With RPBE, we obtain for off-center Cl on Al's site in Al2Lu (#227) (remark: not checked against measurements) a formation energy relative to that of Cl's most stable site (extreme Al-rich limit, where a native defect costs no energy) of 1.65 eV, a formation energy relative to that of Cl's most stable site (extreme Lu-rich limit, where a native defect costs no energy) of 0.00 eV and a formation energy relative to that of Cl's most stable site (chemical potentials midway between their two extremes) of 0.17 eV. With PBEsol, we obtain for Si-site Cl (Cl_Si) in PtSi (Pnma) (remark: not checked against measurements; the crystal distorts easily, so it may depend on the cell) a formation energy relative to that of Cl's most stable site (extreme Pt-rich limit, where a native defect costs no energy) of 0.00 eV, a formation energy relative to that of Cl's most stable site (extreme Si-rich limit, where a native defect costs no energy) of 0.52 eV and a formation energy relative to that of Cl's most stable site (chemical potentials midway between their two extremes) of 0.00 eV. With r2SCAN, we obtain for Cl substituting for Al in an off-center position in Al4Ca (I4/mmm) (Wyckoff position 4e (Al)) (remark: not checked against measurements; a host atom left its site as it relaxed) a formation energy relative to that of Cl's most stable site (extreme Al-rich limit, where a native defect costs no energy) of 0.67 eV, a formation energy relative to that of Cl's most stable site (extreme Ca-rich limit, where a native defect costs no energy) of 0.00 eV and a formation energy relative to that of Cl's most stable site (chemical potentials midway between their two extremes) of 0.00 eV. With r2SCAN, we obtain for Si-site Cl (Cl_Si) in CoSi₂ (Fm3̄m) (remark: not checked against measurements) a formation energy relative to that of Cl's most stable site (extreme Co-rich limit, where a native defect costs no energy) of 0.00 eV, a formation energy relative to that of Cl's most stable site (extreme Si-rich limit, where a native defect costs no energy) of 1.20 eV and a formation energy relative to that of Cl's most stable site (chemical potentials midway between their two extremes) of 0.49 eV. With r2SCAN, we obtain for off-center Cl_Cu in CuAl₂ (I4/mcm) (remark: not checked against measurements) a formation energy relative to that of Cl's most stable site (extreme Cu-rich limit, where a native defect costs no energy) of 2.01 eV, a formation energy relative to that of Cl's most stable site (extreme Al-rich limit, where a native defect costs no energy) of 0.67 eV and a formation energy relative to that of Cl's most stable site (chemical potentials midway between their two extremes) of 1.34 eV. Calculations on off-center Cl on Al's site in Al2Sc (#227) with PBEsol (remark: not checked against measurements) yield a formation energy relative to that of Cl's most stable site (extreme Al-rich limit, where a native defect costs no energy) of 1.02 eV, a formation energy relative to that of Cl's most stable site (extreme Sc-rich limit, where a native defect costs no energy) of 0.00 eV and a formation energy relative to that of Cl's most stable site (chemical potentials midway between their two extremes) of 0.00 eV. With RPBE, we obtain for Cl on Si's site in NbSi2 (P6222) (remark: not checked against measurements) a formation energy relative to that of Cl's most stable site (extreme Nb-rich limit, where a native defect costs no energy) of 0.00 eV, a formation energy relative to that of Cl's most stable site (extreme Si-rich limit, where a native defect costs no energy) of 1.26 eV and a formation energy relative to that of Cl's most stable site (chemical potentials midway between their two extremes) of 0.00 eV. With r2SCAN, we obtain for Cl substituting for Al in an off-center position in Al5W (P6322) (Al 6g site) (remark: not checked against measurements) a formation energy relative to that of Cl's most stable site (extreme Al-rich limit, where a native defect costs no energy) of 1.19 eV, a formation energy relative to that of Cl's most stable site (extreme W-rich limit, where a native defect costs no energy) of 0.00 eV and a formation energy relative to that of Cl's most stable site (chemical potentials midway between their two extremes) of 0.00 eV. Calculations on off-center Cl_Si in NiSi₂ (Fm3̄m) with RPBE (remark: not checked against measurements; the real crystal may never be dilute in its defects) yield a formation energy relative to that of Cl's most stable site (extreme Ni-rich limit, where a native defect costs no energy) of 0.00 eV, a formation energy relative to that of Cl's most stable site (extreme Si-rich limit, where a native defect costs no energy) of 0.00 eV and a formation energy relative to that of Cl's most stable site (chemical potentials midway between their two extremes) of 0.00 eV. Calculations on interstitial Cl in IrAl (Pm-3m) with PBEsol (remark: not checked against measurements; may not be converged with the cell's size) yield a formation energy relative to that of Cl's most stable site (extreme Ir-rich limit, where a native defect costs no energy) of 4.09 eV, a formation energy relative to that of Cl's most stable site (extreme Al-rich limit, where a native defect costs no energy) of 4.26 eV and a formation energy relative to that of Cl's most stable site (chemical potentials midway between their two extremes) of 4.18 eV. Calculations on Si-site Cl (Cl_Si) in ZrSi₂ (Cmcm) (Si 4c site with nearest-neighbor Si at 2.39 Å) with RPBE (remark: not checked against measurements) yield a formation energy relative to that of Cl's most stable site (extreme Zr-rich limit, where a native defect costs no energy) of 0.17 eV, a formation energy relative to that of Cl's most stable site (extreme Si-rich limit, where a native defect costs no energy) of 0.17 eV and a formation energy relative to that of Cl's most stable site (chemical potentials midway between their two extremes) of 0.17 eV. With r2SCAN, we obtain for a chlorine atom occupying an aluminum lattice site in AuAl (P21/m) (Al 2e site, nearest neighbor Au at 2.61 Å, β = 92°) (remark: not checked against measurements) a formation energy relative to that of Cl's most stable site (extreme Au-rich limit, where a native defect costs no energy) of 0.09 eV, a formation energy relative to that of Cl's most stable site (extreme Al-rich limit, where a native defect costs no energy) of 2.02 eV and a formation energy relative to that of Cl's most stable site (chemical potentials midway between their two extremes) of 1.05 eV. Calculations on off-center Cl on Al's site in ScAl (Pm-3m) with RPBE (remark: not checked against measurements) yield a formation energy relative to that of Cl's most stable site (extreme Sc-rich limit, where a native defect costs no energy) of 0.00 eV, a formation energy relative to that of Cl's most stable site (extreme Al-rich limit, where a native defect costs no energy) of 0.15 eV and a formation energy relative to that of Cl's most stable site (chemical potentials midway between their two extremes) of 0.00 eV. With r2SCAN, we obtain for a chlorine atom occupying an aluminum lattice site in RuAl (Pm-3m) (remark: not checked against measurements) a formation energy relative to that of Cl's most stable site (extreme Ru-rich limit, where a native defect costs no energy) of 0.00 eV, a formation energy relative to that of Cl's most stable site (extreme Al-rich limit, where a native defect costs no energy) of 1.60 eV and a formation energy relative to that of Cl's most stable site (chemical potentials midway between their two extremes) of 0.65 eV. Calculations on off-center Cl_Ti in TiSi₂ (Cmcm) with RPBE (remark: not checked against measurements) yield a formation energy relative to that of Cl's most stable site (extreme Ti-rich limit, where a native defect costs no energy) of 3.38 eV, a formation energy relative to that of Cl's most stable site (extreme Si-rich limit, where a native defect costs no energy) of 0.10 eV and a formation energy relative to that of Cl's most stable site (chemical potentials midway between their two extremes) of 1.74 eV. Calculations on a Cl interstitial (Clᵢ) in Zr₃Al (Pm3̄m) with r2SCAN (remark: not checked against measurements) yield a formation energy relative to that of Cl's most stable site (extreme Zr-rich limit, where a native defect costs no energy) of 0.63 eV, a formation energy relative to that of Cl's most stable site (extreme Al-rich limit, where a native defect costs no energy) of 0.41 eV and a formation energy relative to that of Cl's most stable site (chemical potentials midway between their two extremes) of 0.20 eV.